Simulation summary

TaW5Au2 (P-4m2) by PBEsol (remark: doubtful) -> energy of mixing from W3Au and Ta3Au in the Pm-3n structure -6.909 meV/atom